First-principles data

With r2SCAN, we obtain for Cl_Ni at the (111) twin boundary of MnP-type NiSi (A = 1.14 nm² per solute) (remark: not checked against measurements) a segregation energy at the most stable site, relative to a substitutional site in bulk NiSi (negative = favorable segregation) of -1.81 eV.